Calculated properties

## wurtzite zinc monoxide, Mo substitutional on Zn, charge +2, spin 1, about C3v symmetry, nucleus: Zn with 4 O at 1.96 to 2.03 Å, 3.45 Å from the atom with the most spin, mean of 3 alike
r²SCAN on HSE06 geometries results
zinc-67 nuclear quadrupole coupling constant (NQCC): 7.53 MHz
spin density integrated over the atom's Voronoi cell: 0.006 electrons